Relaxed structures from a DFT study of the reaction WF5* → WF4* + F* (further dissociation; following WF6 → WF5* + F*; the grafted W is bonded to three O of the surface) on bare α-Al2O3(0001)

They can include metastable forms and reference structures, such as a clean host or a free molecule. Learned potentials proposed many of the starting structures, and made any amorphous part.

A slab (Al56F6O84W), relaxed in r2SCAN+rVV10 with the first 35 atoms held:
147
Lattice="12.5758 0 0 -6.2879 10.891 0 0 0 25" pbc="T T F"
Al 0.001 0 6
Al 8.085 1.556 6
Al 3.594 3.112 6
Al -0.897 4.668 6
Al 7.187 6.224 6
Al 2.696 7.78 6
Al -1.796 9.335 6
O 11.002 0.59 6.137
O 1.299 1.069 6.137
O 3.871 1.453 6.137
O 6.511 2.146 6.137
O 9.383 2.625 6.137
O -0.621 3.009 6.137
O 2.019 3.702 6.137
O 4.892 4.181 6.137
O 7.464 4.565 6.137
O -2.472 5.258 6.137
O 0.401 5.737 6.137
O 2.972 6.121 6.137
O 5.612 6.814 6.137
O -4.091 7.293 6.137
O -1.519 7.677 6.137
O 1.121 8.369 6.137
O 3.994 8.848 6.137
O 6.565 9.233 6.137
O -3.37 9.925 6.137
O -0.498 10.404 6.137
O 2.074 10.789 6.137
Al 5.391 1.038 7.002
Al 0.899 2.594 7.002
Al 8.984 4.149 7.002
Al 4.492 5.705 7.002
Al 0.001 7.261 7.002
Al -4.491 8.817 7.002
Al 3.594 10.373 7.002
Al 2.698 0.518 7.283
Al 10.781 2.074 7.276
Al 6.288 3.634 7.28
Al 1.798 5.187 7.283
Al -2.694 6.745 7.285
Al 5.391 8.296 7.284
Al 0.898 9.852 7.284
O 4.279 0.057 8.287
O 6.79 0.55 8.278
O 9.589 0.93 8.278
O -0.212 1.617 8.281
O 2.299 2.109 8.28
O 5.101 2.487 8.274
O 7.864 3.181 8.27
O 10.383 3.674 8.279
O 0.612 4.046 8.277
O 3.383 4.735 8.266
O 5.893 5.233 8.274
O 8.701 5.607 8.286
O -1.116 6.291 8.282
O 1.401 6.787 8.288
O 4.203 7.156 8.276
O 6.979 7.844 8.282
O -3.085 8.341 8.29
O -0.287 8.712 8.291
O 2.475 9.398 8.29
O 4.994 9.892 8.277
O -4.767 10.271 8.279
Al 8.067 1.557 9.147
Al 3.594 3.119 9.148
Al -6.274 10.881 9.149
Al -0.899 4.677 9.153
Al 7.18 6.231 9.18
Al 2.701 7.772 9.185
Al -1.796 9.334 9.195
Al 5.377 1.026 9.592
Al 0.929 2.592 9.617
Al 8.966 4.181 9.591
Al 4.498 5.713 9.583
Al 0.006 7.274 9.596
Al -4.473 8.813 9.598
Al 3.58 10.344 9.595
O 11.18 0.486 10.43
O 6.682 2.027 10.446
O 9.18 2.522 10.417
O -0.616 3.218 10.445
O 2.227 3.606 10.429
O 8.398 0.129 10.519
O 1.083 0.982 10.514
O 3.868 1.652 10.47
O 4.712 4.091 10.463
O 7.455 4.793 10.451
O -2.28 5.111 10.503
O 0.223 5.633 10.464
O 2.989 6.319 10.481
O 5.791 6.711 10.47
O 8.316 7.187 10.496
O -1.504 7.873 10.498
O 1.304 8.269 10.499
O 3.807 8.728 10.457
O 6.584 9.446 10.458
O -3.201 9.816 10.51
O -0.674 10.308 10.499
Al 10.749 2.074 11.164
Al 6.288 3.646 11.439
Al 1.799 5.177 11.43
Al -2.689 6.706 11.508
Al 5.387 8.298 11.461
Al 0.921 9.862 11.517
Al 2.666 0.571 11.557
Al 8.058 1.577 11.731
Al 3.608 3.087 11.693
Al -0.823 4.646 11.741
Al -6.274 10.887 11.722
Al 7.195 6.216 11.769
Al 2.708 7.81 11.777
Al -1.795 9.335 11.775
O 7.677 3.109 12.522
O 5.141 9.807 12.521
O 6.974 0.472 12.644
O 2.484 2.063 12.643
O 5.126 2.699 12.586
O 10.513 3.48 12.575
O 0.667 4.196 12.59
O 3.168 4.589 12.634
O 6.046 5.121 12.619
O -1.277 6.145 12.632
O 1.585 6.671 12.614
O 4.22 7.349 12.633
O 6.796 7.759 12.614
O -2.913 8.212 12.645
O -0.263 8.908 12.644
O 9.639 1.236 12.698
O -0.575 1.563 12.65
O 8.711 5.75 12.652
O 2.353 9.357 12.653
O -4.798 10.495 12.654
O -2.195 10.862 12.65
Al 5.387 1.048 12.812
Al 4.465 5.685 12.822
Al 0.005 7.243 12.805
Al -4.484 8.832 12.78
Al 8.894 4.123 13.114
Al 3.644 10.388 13.101
Al 1.672 3.227 13.653
W 11.075 2.245 14.088
F 10.583 0.214 14.597
F 0.432 2.102 14.633
F 9.248 3.194 14.599
F -0.994 3.953 14.634
F 2.324 3.769 15.083
F 10.926 2.026 15.92

A slab (Al56F6O84W), relaxed in r2SCAN+rVV10 with the first 35 atoms held:
147
Lattice="12.5758 0 0 -6.2879 10.891 0 0 0 25" pbc="T T F"
Al 0.001 0 6
Al 8.085 1.556 6
Al 3.594 3.112 6
Al -0.897 4.668 6
Al 7.187 6.224 6
Al 2.696 7.78 6
Al -1.796 9.335 6
O 11.002 0.59 6.137
O 1.299 1.069 6.137
O 3.871 1.453 6.137
O 6.511 2.146 6.137
O 9.383 2.625 6.137
O -0.621 3.009 6.137
O 2.019 3.702 6.137
O 4.892 4.181 6.137
O 7.464 4.565 6.137
O -2.472 5.258 6.137
O 0.401 5.737 6.137
O 2.972 6.121 6.137
O 5.612 6.814 6.137
O -4.091 7.293 6.137
O -1.519 7.677 6.137
O 1.121 8.369 6.137
O 3.994 8.848 6.137
O 6.565 9.233 6.137
O -3.37 9.925 6.137
O -0.498 10.404 6.137
O 2.074 10.789 6.137
Al 5.391 1.038 7.002
Al 0.899 2.594 7.002
Al 8.984 4.149 7.002
Al 4.492 5.705 7.002
Al 0.001 7.261 7.002
Al -4.491 8.817 7.002
Al 3.594 10.373 7.002
Al 2.7 0.52 7.283
Al 10.778 2.074 7.279
Al 6.29 3.632 7.288
Al 1.801 5.188 7.281
Al -2.697 6.747 7.283
Al 5.389 8.295 7.28
Al 0.896 9.853 7.281
O 4.279 0.068 8.283
O 6.792 0.557 8.283
O 9.597 0.936 8.287
O -0.214 1.622 8.291
O 2.299 2.113 8.287
O 5.109 2.49 8.284
O 7.881 3.171 8.295
O 10.385 3.673 8.292
O 0.607 4.042 8.285
O 3.382 4.726 8.273
O 5.894 5.231 8.271
O 8.705 5.603 8.286
O -1.126 6.293 8.278
O 1.395 6.78 8.268
O 4.202 7.148 8.265
O 6.973 7.846 8.275
O -3.089 8.35 8.281
O -0.295 8.716 8.278
O 2.474 9.4 8.278
O 4.996 9.89 8.265
O -4.771 10.275 8.28
Al -6.276 10.873 9.148
Al 8.076 1.543 9.175
Al 3.601 3.119 9.177
Al -0.901 4.688 9.151
Al 7.184 6.228 9.166
Al 2.691 7.763 9.16
Al -1.797 9.347 9.182
Al 5.394 1.048 9.598
Al 0.926 2.601 9.596
Al 8.97 4.172 9.621
Al 4.497 5.706 9.586
Al -0.01 7.278 9.587
Al -4.482 8.818 9.592
Al 3.574 10.323 9.593
O 11.199 0.436 10.413
O 7.453 4.789 10.447
O 0.201 5.643 10.445
O 1.289 8.262 10.443
O 3.814 8.711 10.422
O 8.41 0.152 10.5
O 1.072 0.994 10.518
O 3.877 1.67 10.478
O 6.715 2.041 10.479
O 9.242 2.525 10.509
O -0.651 3.231 10.476
O 2.209 3.602 10.455
O 4.721 4.091 10.479
O -2.289 5.115 10.528
O 2.973 6.317 10.458
O 5.783 6.71 10.471
O 8.305 7.203 10.459
O -1.522 7.892 10.484
O 6.58 9.449 10.467
O -3.203 9.837 10.488
O -0.672 10.323 10.485
Al 10.819 1.984 11.138
Al 1.8 5.188 11.449
Al 2.687 0.544 11.497
Al 6.329 3.638 11.473
Al -2.715 6.751 11.5
Al 5.364 8.315 11.468
Al 0.925 9.868 11.477
Al -0.894 4.724 11.727
Al 7.187 6.247 11.729
Al 2.689 7.783 11.722
Al 6.265 10.861 11.746
Al 8.13 1.577 11.797
Al 3.61 3.119 11.753
Al -1.797 9.353 11.765
O 0.602 4.251 12.535
O 2.307 9.316 12.515
O 7.008 0.473 12.644
O -0.498 1.68 12.598
O 2.463 2.028 12.617
O 5.141 2.698 12.614
O 7.768 3.119 12.595
O 3.198 4.642 12.623
O 6.091 5.126 12.635
O 8.7 5.826 12.574
O -1.294 6.203 12.637
O 1.562 6.673 12.589
O 4.204 7.364 12.61
O 6.779 7.775 12.601
O -2.935 8.258 12.63
O -0.276 8.935 12.624
O 5.107 9.814 12.566
O -2.186 10.887 12.63
O -4.807 10.511 12.655
Al 5.421 1.043 12.818
O 9.766 1.11 12.754
Al 4.504 5.709 12.803
Al 0.005 7.282 12.824
Al -4.51 8.844 12.828
Al 0.967 2.676 13.06
O 10.48 3.605 13.107
Al 3.572 10.141 13.309
Al 8.654 4.35 13.419
W 10.791 2.142 14.212
F 0.264 2.697 14.646
F 11.582 0.614 14.871
F 3.355 9.964 14.939
F 9.158 1.757 14.954
F 8.542 4.448 15.058
F -1.733 3.16 15.735

A slab (Al56F6O84W), relaxed in r2SCAN+rVV10 with the first 35 atoms held:
147
Lattice="12.5758 0 0 -6.2879 10.891 0 0 0 25" pbc="T T F"
Al 0.001 0 6
Al 8.085 1.556 6
Al 3.594 3.112 6
Al -0.897 4.668 6
Al 7.187 6.224 6
Al 2.696 7.78 6
Al -1.796 9.335 6
O 11.002 0.59 6.137
O 1.299 1.069 6.137
O 3.871 1.453 6.137
O 6.511 2.146 6.137
O 9.383 2.625 6.137
O -0.621 3.009 6.137
O 2.019 3.702 6.137
O 4.892 4.181 6.137
O 7.464 4.565 6.137
O -2.472 5.258 6.137
O 0.401 5.737 6.137
O 2.972 6.121 6.137
O 5.612 6.814 6.137
O -4.091 7.293 6.137
O -1.519 7.677 6.137
O 1.121 8.369 6.137
O 3.994 8.848 6.137
O 6.565 9.233 6.137
O -3.37 9.925 6.137
O -0.498 10.404 6.137
O 2.074 10.789 6.137
Al 5.391 1.038 7.002
Al 0.899 2.594 7.002
Al 8.984 4.149 7.002
Al 4.492 5.705 7.002
Al 0.001 7.261 7.002
Al -4.491 8.817 7.002
Al 3.594 10.373 7.002
Al 2.698 0.517 7.281
Al 10.782 2.073 7.279
Al 6.286 3.633 7.281
Al 1.801 5.187 7.28
Al -2.697 6.746 7.283
Al 5.389 8.298 7.288
Al 0.897 9.849 7.283
O 4.278 0.054 8.278
O 6.792 0.546 8.278
O 9.594 0.933 8.292
O -0.218 1.619 8.287
O 2.301 2.11 8.278
O 5.11 2.485 8.268
O 7.875 3.173 8.285
O 10.382 3.671 8.291
O 0.616 4.05 8.265
O 3.388 4.732 8.265
O 5.896 5.233 8.273
O 8.699 5.602 8.287
O -1.122 6.289 8.28
O 1.398 6.783 8.275
O 4.202 7.157 8.271
O 6.968 7.847 8.284
O -3.095 8.339 8.283
O -0.296 8.708 8.282
O 2.475 9.405 8.286
O 4.993 9.907 8.295
O -4.775 10.271 8.283
Al -0.886 4.686 9.148
Al 8.069 1.543 9.151
Al 3.61 3.116 9.16
Al 7.178 6.227 9.177
Al 2.694 7.775 9.166
Al -1.805 9.329 9.182
Al -6.27 10.89 9.174
Al 5.381 1.02 9.587
Al 0.952 2.601 9.593
Al 8.963 4.169 9.596
Al 4.49 5.708 9.586
Al -0.005 7.268 9.593
Al -4.501 8.815 9.598
Al 3.581 10.35 9.621
O 3.88 1.652 10.443
O 6.691 2.02 10.445
O -0.586 3.257 10.413
O 2.229 3.615 10.422
O 3.805 8.727 10.447
O 8.393 0.128 10.528
O 11.159 0.518 10.509
O 1.055 0.984 10.5
O 9.206 2.489 10.475
O 4.722 4.083 10.457
O 7.455 4.779 10.456
O -2.293 5.099 10.518
O 0.206 5.642 10.467
O 2.977 6.321 10.471
O 5.776 6.71 10.479
O 8.295 7.19 10.478
O -1.526 7.866 10.488
O 1.289 8.258 10.459
O 6.554 9.462 10.479
O -3.213 9.815 10.485
O -0.682 10.294 10.484
Al 10.838 2.154 11.137
Al 6.286 3.632 11.449
Al 2.671 0.535 11.477
Al 1.796 5.156 11.468
Al -2.711 6.722 11.497
Al 5.364 8.329 11.473
Al 0.903 9.832 11.501
Al 8.035 1.53 11.727
Al 3.594 3.105 11.721
Al -0.86 4.662 11.746
Al 2.676 7.767 11.729
Al 12.536 0.028 11.796
Al 7.172 6.234 11.753
Al -1.81 9.325 11.765
O 2.458 2.008 12.515
O 7.697 3.063 12.535
O 6.954 0.445 12.638
O 5.12 2.683 12.589
O 10.473 3.396 12.597
O 0.626 4.183 12.566
O 3.2 4.626 12.61
O 6.059 5.116 12.623
O 8.691 5.786 12.617
O 1.556 6.65 12.601
O 4.194 7.379 12.636
O 6.772 7.77 12.614
O -2.944 8.221 12.629
O -0.293 8.887 12.63
O 2.284 9.288 12.575
O 5.095 9.835 12.595
O -4.81 10.5 12.643
O -2.209 10.852 12.624
O -1.308 6.139 12.655
Al 5.37 1.031 12.824
O -0.452 1.679 12.756
Al 4.483 5.713 12.805
Al -0.013 7.231 12.828
Al -4.511 8.841 12.817
O 9.606 1.049 13.106
Al 8.879 4.166 13.06
Al 1.112 2.69 13.31
Al 3.585 9.986 13.419
W 10.718 2.05 14.211
F 9.214 3.546 14.645
F 1.376 2.593 14.94
F -0.93 3.5 14.87
F 11.868 0.83 14.956
F 3.56 9.838 15.058
F 9.807 1.583 15.733

A slab (Al56F6O84W), relaxed in r2SCAN+rVV10 with the first 35 atoms held:
147
Lattice="12.5758 0 0 -6.2879 10.891 0 0 0 25" pbc="T T F"
Al 0.001 0 6
Al 8.085 1.556 6
Al 3.594 3.112 6
Al -0.897 4.668 6
Al 7.187 6.224 6
Al 2.696 7.78 6
Al -1.796 9.335 6
O 11.002 0.59 6.137
O 1.299 1.069 6.137
O 3.871 1.453 6.137
O 6.511 2.146 6.137
O 9.383 2.625 6.137
O -0.621 3.009 6.137
O 2.019 3.702 6.137
O 4.892 4.181 6.137
O 7.464 4.565 6.137
O -2.472 5.258 6.137
O 0.401 5.737 6.137
O 2.972 6.121 6.137
O 5.612 6.814 6.137
O -4.091 7.293 6.137
O -1.519 7.677 6.137
O 1.121 8.369 6.137
O 3.994 8.848 6.137
O 6.565 9.233 6.137
O -3.37 9.925 6.137
O -0.498 10.404 6.137
O 2.074 10.788 6.137
Al 5.39 1.038 7.002
Al 0.899 2.594 7.002
Al 8.984 4.149 7.002
Al 4.492 5.705 7.002
Al 0.001 7.261 7.002
Al -4.49 8.817 7.002
Al 3.594 10.373 7.002
Al 2.696 0.517 7.283
Al 10.782 2.074 7.28
Al 6.287 3.632 7.284
Al 1.798 5.189 7.281
Al -2.693 6.745 7.286
Al 5.389 8.299 7.286
Al 0.897 9.848 7.282
O 4.272 0.062 8.281
O 6.789 0.557 8.277
O 9.594 0.939 8.282
O -0.213 1.62 8.278
O 2.305 2.116 8.281
O 5.105 2.488 8.282
O 7.879 3.172 8.291
O 10.385 3.672 8.296
O 0.619 4.044 8.269
O 3.385 4.725 8.279
O 5.9 5.225 8.287
O 8.694 5.599 8.29
O -1.119 6.285 8.278
O 1.401 6.781 8.272
O 4.206 7.153 8.274
O 6.968 7.844 8.287
O -3.1 8.342 8.278
O -0.293 8.713 8.275
O 2.481 9.406 8.276
O 4.994 9.901 8.285
O -4.783 10.272 8.284
Al 8.079 1.541 9.147
Al 0 0.006 9.173
Al 3.601 3.114 9.181
Al -0.878 4.681 9.171
Al 7.185 6.229 9.185
Al 2.691 7.779 9.162
Al -1.802 9.328 9.174
Al 5.376 1.031 9.586
Al 0.928 2.597 9.567
Al 8.989 4.157 9.58
Al 4.49 5.704 9.585
Al -0.005 7.267 9.613
Al -4.501 8.818 9.59
Al 3.588 10.359 9.609
O -0.58 3.235 10.44
O 1.308 8.271 10.433
O 8.376 0.12 10.492
O 11.159 0.501 10.474
O 1.097 0.985 10.485
O 3.873 1.66 10.479
O 6.687 2.039 10.459
O 9.218 2.501 10.516
O 2.197 3.59 10.478
O 4.712 4.082 10.483
O 7.49 4.755 10.502
O -2.304 5.141 10.505
O 0.205 5.627 10.455
O 2.98 6.317 10.463
O 5.786 6.693 10.482
O 8.292 7.201 10.489
O -1.538 7.891 10.454
O 3.804 8.737 10.457
O 6.552 9.449 10.486
O -3.216 9.817 10.485
O -0.689 10.312 10.468
Al 10.866 2.134 11.329
Al 2.682 0.513 11.479
Al 6.279 3.628 11.484
Al 1.783 5.198 11.475
Al -2.673 6.761 11.504
Al 5.355 8.307 11.474
Al 0.888 9.819 11.465
Al 8.029 1.535 11.696
Al 2.664 7.767 11.726
Al 3.587 3.106 11.765
Al -0.888 4.719 11.778
Al 7.183 6.237 11.769
Al -1.79 9.322 11.754
Al 6.238 10.88 11.765
O 6.968 0.441 12.608
O -0.463 1.531 12.602
O 2.456 1.998 12.626
O 5.117 2.672 12.623
O 7.713 3.035 12.622
O -2.025 3.516 12.575
O 0.613 4.234 12.621
O 3.192 4.634 12.625
O 6.064 5.111 12.629
O 8.708 5.815 12.635
O -1.264 6.229 12.649
O 1.535 6.67 12.564
O 4.194 7.367 12.609
O 6.765 7.764 12.626
O -2.929 8.239 12.633
O -0.276 8.89 12.572
O 2.27 9.281 12.611
O 5.099 9.805 12.626
O -4.806 10.486 12.63
O -2.204 10.85 12.626
F 9.541 0.992 12.746
Al 8.984 4.152 12.681
Al 5.388 1.012 12.814
Al 0.874 2.573 12.751
Al 4.483 5.71 12.77
Al -4.505 8.828 12.76
Al 0.027 7.286 13.115
Al 3.561 10.191 13.233
F 0.386 7.618 14.864
F 3.23 10.145 14.947
F 2.832 7.722 15.143
O 0.661 10.179 15.257
W 1.624 8.94 15.86
F 0.64 8.18 17.203
F 2.554 9.684 17.252

A slab (Al56F6O84W), relaxed in r2SCAN+rVV10 with the first 35 atoms held:
147
Lattice="12.5758 0 0 -6.2879 10.891 0 0 0 22.5" pbc="T T F"
Al 0.001 0 6
Al 8.085 1.556 6
Al 3.594 3.112 6
Al -0.897 4.668 6
Al 7.187 6.224 6
Al 2.696 7.78 6
Al -1.796 9.335 6
O 11.002 0.59 6.137
O 1.299 1.069 6.137
O 3.871 1.453 6.137
O 6.511 2.146 6.137
O 9.383 2.625 6.137
O -0.621 3.009 6.137
O 2.019 3.702 6.137
O 4.892 4.181 6.137
O 7.464 4.565 6.137
O -2.472 5.258 6.137
O 0.401 5.737 6.137
O 2.972 6.121 6.137
O 5.612 6.814 6.137
O -4.091 7.293 6.137
O -1.519 7.677 6.137
O 1.121 8.369 6.137
O 3.994 8.848 6.137
O 6.565 9.233 6.137
O -3.37 9.925 6.137
O -0.498 10.404 6.137
O 2.074 10.789 6.137
Al 5.391 1.038 7.002
Al 0.899 2.594 7.002
Al 8.984 4.149 7.002
Al 4.492 5.705 7.002
Al 0.001 7.261 7.002
Al -4.491 8.817 7.002
Al 3.594 10.373 7.002
Al 2.698 0.518 7.283
Al 10.781 2.074 7.277
Al 6.288 3.634 7.28
Al 1.798 5.187 7.283
Al -2.694 6.745 7.285
Al 5.391 8.296 7.284
Al 0.898 9.852 7.284
O 4.279 0.057 8.287
O 6.79 0.55 8.278
O 9.589 0.93 8.278
O -0.212 1.617 8.281
O 2.299 2.109 8.28
O 5.101 2.487 8.274
O 7.864 3.18 8.27
O 10.383 3.674 8.278
O 0.612 4.047 8.277
O 3.383 4.734 8.266
O 5.893 5.233 8.274
O 8.7 5.607 8.286
O -1.116 6.291 8.282
O 1.401 6.787 8.288
O 4.204 7.156 8.276
O 6.979 7.844 8.282
O -3.085 8.341 8.29
O -0.287 8.713 8.29
O 2.475 9.398 8.29
O 4.994 9.892 8.276
O -4.767 10.271 8.279
Al 8.067 1.557 9.147
Al 3.594 3.119 9.148
Al -6.274 10.881 9.149
Al -0.899 4.677 9.153
Al 7.18 6.231 9.18
Al 2.701 7.772 9.185
Al -1.796 9.334 9.195
Al 5.377 1.026 9.592
Al 0.929 2.592 9.617
Al 8.966 4.181 9.591
Al 4.498 5.713 9.583
Al 0.005 7.275 9.596
Al -4.473 8.813 9.599
Al 3.58 10.344 9.595
O 11.18 0.486 10.43
O 6.682 2.027 10.446
O 9.18 2.522 10.418
O -0.617 3.218 10.444
O 2.227 3.606 10.428
O 8.398 0.129 10.519
O 1.083 0.982 10.514
O 3.868 1.652 10.471
O 4.712 4.091 10.463
O 7.455 4.793 10.451
O -2.28 5.111 10.503
O 0.223 5.633 10.464
O 2.989 6.318 10.481
O 5.791 6.711 10.47
O 8.315 7.187 10.496
O -1.504 7.873 10.498
O 1.305 8.269 10.499
O 3.807 8.728 10.457
O 6.584 9.446 10.458
O -3.201 9.816 10.51
O -0.674 10.308 10.499
Al 10.75 2.074 11.165
Al 6.288 3.645 11.439
Al 1.798 5.177 11.428
Al -2.689 6.706 11.508
Al 5.388 8.298 11.461
Al 0.921 9.861 11.518
Al 2.666 0.571 11.558
Al 8.059 1.577 11.732
Al 3.608 3.086 11.693
Al -0.824 4.646 11.74
Al -6.275 10.888 11.723
Al 7.195 6.216 11.769
Al 2.708 7.81 11.778
Al -1.795 9.334 11.776
O 7.676 3.109 12.522
O 5.141 9.806 12.521
O 6.974 0.471 12.644
O -0.576 1.563 12.648
O 2.485 2.064 12.646
O 5.126 2.699 12.586
O 10.513 3.481 12.575
O 0.666 4.197 12.588
O 3.167 4.588 12.633
O 6.045 5.121 12.619
O -1.277 6.145 12.632
O 1.586 6.671 12.614
O 4.22 7.349 12.632
O 6.796 7.758 12.614
O -2.914 8.212 12.645
O -0.263 8.907 12.644
O 9.638 1.236 12.699
O 8.711 5.749 12.652
O 2.353 9.357 12.654
O -4.798 10.495 12.655
O -2.194 10.862 12.651
Al 5.387 1.048 12.812
Al 4.464 5.685 12.822
Al 0.006 7.242 12.808
Al -4.485 8.832 12.78
Al 8.895 4.123 13.114
Al 3.645 10.388 13.102
Al 1.673 3.232 13.651
W 11.076 2.246 14.089
F 10.586 0.213 14.597
F 0.432 2.101 14.632
F 9.249 3.196 14.599
F -0.993 3.954 14.635
F 2.309 3.79 15.082
F 10.925 2.026 15.921

A slab (Al56F6O84W), relaxed in r2SCAN+rVV10 with the first 35 atoms held:
147
Lattice="12.5758 0 0 -6.2879 10.891 0 0 0 22.5" pbc="T T F"
Al 0.001 0 6
Al 8.085 1.556 6
Al 3.594 3.112 6
Al -0.897 4.668 6
Al 7.187 6.224 6
Al 2.696 7.78 6
Al -1.796 9.335 6
O 11.002 0.59 6.137
O 1.299 1.069 6.137
O 3.871 1.453 6.137
O 6.511 2.146 6.137
O 9.383 2.625 6.137
O -0.621 3.009 6.137
O 2.019 3.702 6.137
O 4.892 4.181 6.137
O 7.464 4.565 6.137
O -2.472 5.258 6.137
O 0.401 5.737 6.137
O 2.972 6.121 6.137
O 5.612 6.814 6.137
O -4.091 7.293 6.137
O -1.519 7.677 6.137
O 1.121 8.369 6.137
O 3.994 8.848 6.137
O 6.565 9.233 6.137
O -3.37 9.925 6.137
O -0.498 10.404 6.137
O 2.074 10.789 6.137
Al 5.391 1.038 7.002
Al 0.899 2.594 7.002
Al 8.984 4.149 7.002
Al 4.492 5.705 7.002
Al 0.001 7.261 7.002
Al -4.491 8.817 7.002
Al 3.594 10.373 7.002
Al 2.699 0.512 7.285
Al 10.782 2.074 7.274
Al 6.288 3.636 7.275
Al 1.797 5.187 7.281
Al -2.697 6.75 7.284
Al 5.395 8.295 7.288
Al 0.895 9.849 7.282
O 4.288 0.061 8.277
O 6.793 0.549 8.272
O 9.597 0.933 8.29
O -0.213 1.612 8.295
O 2.296 2.105 8.286
O 5.106 2.491 8.274
O 7.86 3.18 8.258
O 10.385 3.668 8.282
O 0.613 4.041 8.281
O 3.385 4.731 8.268
O 5.891 5.233 8.276
O 8.699 5.6 8.277
O -1.118 6.288 8.274
O 1.404 6.783 8.284
O 4.2 7.156 8.278
O 6.972 7.845 8.277
O -3.085 8.34 8.283
O -0.287 8.711 8.286
O 2.478 9.402 8.29
O 4.987 9.903 8.289
O -4.767 10.277 8.28
Al 8.058 1.559 9.125
Al 3.598 3.112 9.137
Al -0.901 4.682 9.148
Al 7.182 6.239 9.186
Al 2.698 7.778 9.176
Al -1.803 9.336 9.199
Al -6.263 10.874 9.159
Al 5.377 1.013 9.592
Al 0.94 2.576 9.624
Al 8.953 4.204 9.58
Al 4.511 5.712 9.579
Al -0.008 7.278 9.587
Al -4.463 8.805 9.645
Al 3.592 10.338 9.605
O 6.683 2.019 10.444
O 9.142 2.531 10.388
O 2.24 3.609 10.432
O 7.451 4.783 10.449
O 0.207 5.628 10.439
O 6.556 9.448 10.431
O 8.409 0.124 10.52
O 11.199 0.507 10.499
O 3.873 1.649 10.454
O -0.605 3.199 10.457
O 4.712 4.099 10.492
O -2.278 5.089 10.508
O 2.996 6.298 10.489
O 5.783 6.703 10.474
O 8.316 7.152 10.456
O -1.504 7.862 10.49
O 1.308 8.252 10.479
O 3.813 8.724 10.47
O -3.169 9.831 10.469
O -0.659 10.305 10.494
O 1.075 0.984 10.56
Al 10.694 2.116 11.064
Al 6.32 3.649 11.448
Al 1.767 5.189 11.36
Al -2.709 6.733 11.525
Al 5.423 8.281 11.495
Al 0.898 9.837 11.499
Al 2.671 0.52 11.593
Al 8.05 1.559 11.701
Al 3.654 3.043 11.662
Al -0.844 4.634 11.75
Al -6.201 10.779 11.742
Al 7.215 6.251 11.784
Al 2.707 7.786 11.761
Al -1.846 9.31 11.79
O 7.721 3.081 12.525
O 0.677 4.208 12.538
O 9.747 1.212 12.633
O 2.509 2.062 12.633
O 5.158 2.679 12.584
O 10.557 3.405 12.586
O 6.069 5.111 12.62
O 8.723 5.73 12.641
O -1.28 6.124 12.642
O 1.572 6.648 12.588
O 4.21 7.333 12.636
O 6.828 7.787 12.578
O -2.964 8.204 12.603
O -0.277 8.896 12.627
O 2.316 9.314 12.631
O 5.139 9.814 12.573
O -4.745 10.406 12.628
O -2.168 10.861 12.649
O 7.014 0.458 12.655
O 3.176 4.54 12.731
Al 5.42 1.026 12.832
Al 4.489 5.674 12.796
Al -0.008 7.235 12.814
Al 8.929 4.118 13.113
Al 3.598 10.322 13.087
O -0.334 1.409 13.302
Al -4.48 8.784 13.303
Al 1.858 3.407 13.509
W 10.9 2.075 14.15
F 10.108 0.161 14.678
F 9.218 3.263 14.657
F -0.826 3.636 14.67
F -4.496 8.764 14.963
F 1.887 3.44 15.151
F 11.142 1.775 15.946
